crystal	symmetry	case	theory	result
AlCoPt$_{3}$Ti$_{3}$	C222	at the lattice parameters of CoAg$_{3}$Ti$_{3}$Al	DFT (PBEsol)	average DOS within approximately ±0.2 eV of the Fermi level 0.767 states/eV per atom
BiScZn	I4/mmm	-	vdW-DF-cx	average DOS within approximately ±0.2 eV of the Fermi level 0.785 states/eV per atom
FeNiPdV	P2/m	at the lattice parameters of MnFePdNi	WC	average DOS within approximately ±0.2 eV of the Fermi level 1.010 states/eV per atom; mean Fermi speed 2.669 10⁵ m/s; spin polarization near the Fermi level -11.53 %; maximum spin magnetic moment on a single atom 2.533 μ_B
NiPdSi$_{4}$Ti$_{2}$	Pm	ε_[010] = -1.2%, uniaxial	DFT (PBEsol)	average DOS within approximately ±0.2 eV of the Fermi level 0.399 states/eV per atom; E$_{strain}$ 1.070 meV per atom; applied uniaxial stress (σ > 0 for tension) -2.043 GPa